First-principles data

C on Si's site near the interface of pseudomorphic Si0.75Ge0.25 on Si(001), distance from interface 1 into the Si: 3.4 Å by r2SCAN meta-GGA (remark: one site in one model; shallow levels aren't counted) => defect charge q stable over the whole Si0.75Ge0.25 bandgap 0.00 e